{"compound": "cubic Te (311) surface", "space_group": "Pm-3m", "system": "9.5 Å thin film", "method": "MS2", "remark": "doubtful: it includes the strain energy of another functional's geometry", "γ_surf [J m⁻²]": 0.3}
{"compound": "Ta3Mo", "space_group": "P21/m", "system": "(010) surface, 9.2 Å film", "method": "DFT-LDA", "remark": "doubtful: it includes the strain energy of another functional's geometry", "γ_surf [J m⁻²]": 2.8}